Simulation summary

We ran HSE06 on r²SCAN geometries on a Zn atom (bonded to 5 O; 2.56 Å from the defect) at interstitial H (charge -1; as a hydroxyl; nearest metals Zn at 2.3 Å, Zn at 2.6 Å, In at 2.7 Å, In at 2.7 Å and In at 3.0 Å) in amorphous In-Zn-O with In:Zn = 5:1 (remark: such values missed their lab check; a learned potential made the glass; it may ionize in a larger cell; metals trap two of the electrons, and in HSE06 such forms are almost never as stable as charge +1; includes a lasting rearrangement of the glass) and found that its zinc-67 quadrupolar coupling C_Q is 24.9 MHz.

When a substitutional Pd impurity at the Ta site (PdTa) in B-tantalum pentoxide (C2/c, No. 15) (chemical potentials referenced to the elemental phases) is calculated with hybrid DFT (HSE06) (remark: a hybrid suits this metal reservoir poorly; not checked against measurements), the ΔH_f (E_F = E_VBM + E_g/2) is 10.29 eV, the favored charge state for the Fermi level at the gap center is -1 e, the formation energy in the 0 charge state with the Fermi level at the valence band maximum is 11.40 eV, the formation energy in the -1 charge state with the Fermi level at the valence band maximum is 12.66 eV, the formation energy in the -2 charge state with the Fermi level at the valence band maximum is 15.18 eV and the formation energy in the -3 charge state with the Fermi level at the valence band maximum is 18.04 eV.

When an O atom (bonded to 2 In and 2 Zn; 2.70 Å from the defect) at interstitial H (charge -1; as a hydroxyl; nearest metals Zn at 2.4 Å, In at 2.5 Å, Zn at 2.6 Å, In at 2.8 Å and In at 3.1 Å) in amorphous In-Zn-O with In:Zn = 2:1 is calculated with DFT (r2SCAN) (remark: not checked against measurements; a learned potential made the glass; metals trap two of the electrons, and in HSE06 such forms are almost never as stable as charge +1; includes a lasting rearrangement of the glass; without the cell's charged background, about 0.2 eV higher per unit of positive charge; with the core hole its sign may differ), the initial-state O 1s core-level shift (CLS) from the mean O binding energy in the defect-free film is -0.19 eV and the initial-state chemical shift of the O 1s XPS binding energy from the same atom's defect-free value is 0.03 eV.

When the complex formed by the O vacancy and a substitutional Ti impurity at the Zr site (VO–TiZr) in monoclinic zirconia (charge -1, spin 1/2, on the O site with 3 Zr at a mean 2.09 Å, about C1 symmetry, nucleus: Ti with 6 O at 2.04 to 2.40 Å, part of the defect and with the most spin) is calculated with PBEsol on HSE06 geometries (remark: transition-metal guests' couplings missed their lab check; the orbital term is left out, and may be large), the ⁴⁷Ti anisotropic hyperfine coupling b (A∥ = a + 2b) is 11.8 MHz.

We ran hybrid DFT (HSE06) on the complex formed by a substitutional Si impurity at the Al site and a substitutional La impurity at the Al site (SiAl–LaAl) in alpha-alumina (charge 0, spin 1/2, about C1 symmetry, nucleus: O with 1 Si at 1.69 Å and 3 Al at 1.89 to 2.10 Å, 1.69 Å from the atom with the most spin) (remark: this charge is never the stable one; the sign means little, as η is near 1) and found that its ¹⁷O quadrupole coupling constant is -3.03 MHz and its quadrupole asymmetry parameter is 0.95.

We ran r²SCAN+rVV10 on a Co atom (bonded to 5 C, and to 2 Al and 2 Ru of the surface) of intact adsorbed CoCp2 on clean RuAl(110) surface (adsorbate coverage of 1.00 per nm²) (remark: partly dissociated, with a bond stretched by over 18%; may be in another magnetic state; at best metastable, as a reacted form is lower) and found that its Δz above the uppermost heavy atom of the adsorbate-free surface is 1.9 angstrom.

We ran r²SCAN+rVV10 on Hf(NMe2)4 adsorbed on hydroxylated tetragonal SrTiO3(001), SrO-ended, with 3.3 OH that bridge two Sr and 3.3 lattice OH per nm² (adsorbed as the whole molecule, 0.83 per square nanometre) (remark: the real surface's reconstruction is left out; the surface is metastable, as it has a lower form; a bond of the surface opens) and found that its min. d(C–Sr), adsorbate C to surface Sr is 3.08 angstrom, its min. d(N–Sr), adsorbate N to surface Sr is 2.62 angstrom, its min. d(Hf–O), adsorbate Hf to surface O is 2.09 angstrom, its largest Δd(Hf-N) on adsorption is 0.239 angstrom, its largest Δd(C-N) on adsorption is 0.020 angstrom and its largest Δd(C-H) on adsorption is -0.011 angstrom.

We ran LDA on r²SCAN+rVV10 geometries on the short-circuited Cr/PbZr0.5Ti0.5O3/Cr heterostructure (tetragonal P4mm film, all layers (001)-oriented) (16 cation planes thick, ending in (Zr,Ti)O2 below and PbO above, ordered alloy, bcc Cr strained to fit the film, abrupt single-domain model) (remark: not checked against measurements; sensitive to spin; a band edge may be pinned at the Fermi level; carriers spilled into the film in r2SCAN+rVV10, so barriers and fields reflect a pinned band edge, not the interface; electrons in the film probably pin an interface's barrier) and found that its polarisation-induced change in mean electron barrier Δφ_n (both interfaces, up state minus down state) is 0.24 eV.

When the complex formed by a Si-on-Hf antisite defect and a substitutional N impurity at the O site (SiHf–NO) in HfSiO4 (hafnium silicate) (I41/amd, No. 141) (charge 0, spin 1/2, about Cs symmetry, nucleus: Si with 5 O at 1.80 to 2.00 Å, 1 N at 1.93 Å and 1 Si at 2.61 Å, part of the defect, 1.93 Å from the atom with the most spin) is calculated with PBEsol on HSE06 geometries (remark: the isotropic part lacks core polarization), the isotropic hyperfine interaction with the ²⁹Si nucleus is 41.0 MHz and the silicon-29 dipolar hyperfine coupling constant (A∥ − A_iso)/2 is 0.95 MHz.

We ran HISS on an N dangling bond (backed by two Si) with added CH3 near the interface of Si4O5N2 on Si(001) (z = 4.5 Å into amorphous Si4O5N2, with z = 0 at interface 2) (remark: one site in one model; the site was built around H, so may be tight; a lower structure may be missing; not checked against measurements) and found that its binding energy of CH3 at the defect relative to a free CH3 radical (positive if bound), same charge 0 before and after is 3.65 eV, its E_b (positive = bound) vs. free CH3 radical, E_F = E_VBM of Si is 3.60 eV, its energy to remove the bound CH3 as a free radical, with E_F at mid-gap of Si is 2.89 eV and its E_bind (gas-phase CH3 radical reference, >0 = bound), E_F = E_CBM of Si is 2.19 eV.

We ran rev-vdW-DF2 on the reaction 5 Ti(N(CH3)2)2Cl2(g) + 3 SiCl4(g) + 6 H2(g) → Ti5Si3(s) + 10 CH3NCH2(g) + 22 HCl(g) (remark: this method missed its lab check, putting depositions too far uphill) and found that its reaction energy (electronic) is 33.52 eV, its reaction free energy at 200 °C with each gas at 1 bar is 19.50 eV, its reaction free energy at 300 °C with each gas at 1 bar is 16.95 eV and its reaction free energy at 400 °C with each gas at 1 bar is 14.39 eV.

We ran HSE06 on r²SCAN+rVV10 geometries on vacancy-compensated HfO2:Y (space group Pca21, 6.25 at.% Y on a cation basis, 1.56% of O sites empty, dopants filling neighboring cation planes ⊥ c in turn) (no applied stress, Hf30Y2O63 supercell, polarization reversed uniformly by way of the tetragonal phase) and found that its computed VBM–CBM gap (at the transition state) is 5.47 eV.

When an O atom (bonded to 1 In and 2 Ga; 3.08 Å from the defect) at interstitial H (charge -1; as a hydroxyl; nearest metals Ga at 2.5 Å, Ga at 2.6 Å, In at 2.7 Å, In at 3.2 Å and Ga at 3.2 Å) in amorphous In-Ga-O with In:Ga = 1:2 is calculated with LAK on r²SCAN geometries (remark: such values missed their lab check; a learned potential made the glass; metals trap two of the electrons, and in HSE06 such forms are almost never as stable as charge +1), the C_Q (e²qQ/h) of ¹⁷O is 5.18 MHz.

We ran DFT-PBEsol on Sb on Ge's site next to interstitial O in diamond-cubic Ge (Fd-3m) (at the measured lattice, charge +1, C1 symmetry) and found that its average O–Ge bond length (2 bonds of the defect O, 64-site supercell, single k-point) is 1.789 angstrom.

When the aqueous cleavage of the Ga-P bond of Ga(OH)2(H2O)-PH2 (a cluster model of GaP) by water (6 further explicit waters, in pure water, hydrolysis) is calculated with r²SCAN-D4/SMD//B3LYP-D4 (remark: this method missed its lab check; includes the metal's uptake of water; the metal may hold too few waters), the free-energy change at 25 °C from the separated reactants to the intermediate with the bond unbroken and no new group besides water on the metal is -14.8 kJ mol⁻¹.

When an O vacancy near the interface of HfO2/SiO2 on Si(001) (model 2) (1.0 Å into the amorphous SiO2 from interface 1, the upper (001) face of Si against SiO2) is calculated with HISS (remark: one site in one model; shallow levels aren't counted), the stable charge state throughout the Si band gap is 0.00 e.

We ran hybrid DFT (HSE06) on C on Si's site next to Hf on Si's site in alpha-quartz SiO2 (P3221) (charge +1, spin 1/2, about C1 symmetry, nucleus: C with 3 O at 1.25 to 1.30 Å, part of the defect, 2.6 Å from the atom with the most spin) and found that its carbon-13 contact hyperfine coupling is -0.26 MHz, its anisotropic ¹³C HFC A_aniso (A∥ = A_iso + 2A_aniso) is 1.05 MHz and its Voronoi spin population of the atom is 0.001 electrons.

When the complex formed by a H interstitial and a substitutional Si impurity at the Ga site (H_i–Si_Ga) in zinc blende gallium phosphide (charge +1, spin 1/2, about C3v symmetry, nucleus: P with 1 H at 1.62 Å and 3 Ga at 2.34 Å, with the most spin) is calculated with hybrid DFT (HSE06) (remark: this charge is never the stable one), the Voronoi spin population of the atom is 0.367 electrons, the l = 0 projected spin population in the atom's PAW sphere is 0.019 electrons, the atomic p spin population ρ_p (PAW sphere) is 0.247 electrons and the N_d↑ − N_d↓ in the atom's PAW sphere is -0.002 electrons.

We ran hybrid DFT (HSE06) on the complex formed by the Y vacancy and a substitutional Hf impurity at the Y site (VY–HfY) in cubic yttrium oxide (Ia-3, No. 206) (charge -1, spin 1/2, on the Y site with 6 O at a mean 2.28 Å and the Y site with 6 O at a mean 2.28 Å, about C1 symmetry, nucleus: O with 3 Y at 2.14 to 2.21 Å, 3.18 Å from the atom with the most spin) (remark: this charge is never the stable one) and found that its oxygen-17 hyperfine interaction tensor eigenvalue closest to zero is 0.55 MHz, its oxygen-17 hyperfine interaction tensor eigenvalue with the middle absolute value is 0.78 MHz, its ¹⁷O principal hyperfine coupling constant (largest in magnitude) is -11.4 MHz and its core spin-polarisation contribution to A_iso(¹⁷O) is 3.36 MHz.

When the etch step (*N)SiF3 + HF(g) + HF(g) → *NH + HF(g) + SiF4(g) (HF breaking the last Si-N back bond, with a second HF as the proton's relay; once the site has reacted with 2 HF; the site also has a dative bond) on NH2/NH-terminated β-Si3N4(0001) (6.0 and 6.0 nm⁻², respectively) (surface unit cell of 1.50 nm²) is calculated with r²SCAN+rVV10 (remark: this method missed its lab check on barriers; a higher saddle may lie on the way; a lower path may exist; the reference surface relaxed to a lower form; the saddle covers only a later part of the step), the energy of the transition state relative to the isolated reactants is 0.34 eV.

We ran r²SCAN+rVV10 on the reaction Si-CH3 + H2S → Si-SH + CH4 of one molecule with one Si-CH3 bond in OSG (SiCOH) with one methyl group per three Si atoms (modeled as Si30C10O55H30) (for one representative 1.84 Å Si–C bond, attacked Si coordinated by 3 O and 1 C, leaving C by 3 H and 1 Si, at 110°, 111° and 111° to the breaking bond) (remark: not checked against measurements; the glass is a bond-switching model) and found that its pre-reaction complex (PRC) formation energy from the free gas molecule and the empty glass host is -0.36 eV.

We ran hybrid DFT (HSE06) on a substitutional Ta impurity at the Ga site (TaGa) in zinc blende gallium arsenide (F-43m, No. 216) (spin-polarized, total moment 1 μB at charge state +1 and 2 μB at charge state 0) (remark: such barriers missed their lab check, and real ones can be far lower) and found that its classical electron-capture energy barrier from the crossing of the configuration-coordinate curves, initial charge +1 is 1.31 eV, its Marcus activation energy for electron capture by the defect in charge state +1 is 1.30 eV and its Marcus barrier for hole capture in charge state 0 is 0.58 eV.

We ran r²SCAN ΔSCF on the complex formed by the O vacancy and a substitutional Sc impurity at the Hf site (VO–ScHf) in monoclinic hafnium oxide (charge -1, on the O site with 4 Hf at 2.14 to 2.25 Å, atom: Sc with 6 O at 2.06 to 2.31 Å, part of the defect) (remark: such values missed their lab check, which had only other elements) and found that its ΔE_B(Sc 2p) relative to Sc_Hf (q = -1) is -0.79 eV, its initial-state contribution to the Sc 2p core-level shift relative to substitutional Sc on the Hf site in charge state -1 is -0.21 eV and its final-state component of the Sc 2p CLS (vs. Sc_Hf with q = -1) is -0.58 eV.

When an isolated 1 nm thick (0001) slab of Cu2Al3 (P-3m1, No. 164) (10-atomic-layer slab, Al-terminated on both sides, unrelaxed spacing of 0.95 Å to the subsurface Cu layer) is calculated with PBEsol on rescaled r²SCAN geometries, the Fermi-level DOS per atom is 0.487 states/(eV atom).